Calculated properties

formula	case	theory	remark	Bader partial charge on the reacting N atom in the transition-state structure [e]	Bader partial charge on the reacting H atom in the transition-state structure [e]	Bader partial charge on the reacting Ru atom in the transition-state structure [e]	Bader partial charge on the reacting C atom in the transition-state structure [e]
amorphous Si3N4 film surface with NH2 and NH site densities of 4.3 and 4.3 nm⁻², respectively	reaction N-H* + Ru(EtCp)2 → N-Ru(EtCp)* + EtCpH (Ru(EtCp)2 = bis(ethylcyclopentadienyl)ruthenium) at a full inhibitor layer of CF3COOH (bound by CF3COOH + NH2* → C2O2F3* + NH3; 3.4 per nm²), 1.16 nm² cell	r²SCAN+rVV10	one patch of a glass that a learned potential made; the slab has a lower form	-1.65	0.36	0.79	-0.19